First-principles data

compound; case; theory; a_iso(¹⁴N) [MHz]; axial part b of the ¹⁴N hyperfine interaction (A∥ = a_iso + 2b) [MHz]; e²Qq/h (¹⁴N) [MHz]; spin density integrated over the atom's Voronoi cell [electrons]
2H-aluminum nitride; Au_Al defect, charge +1, spin 3/2, about C3v symmetry, nucleus: N with 3 Al at 1.89 to 1.91 Å and 1 Au at 2.11 Å, 2.11 Å from the atom with the most spin, mean of 3 alike; PBEsol on HSE06 geometries; 4.35; 4.72; 3.62; 0.410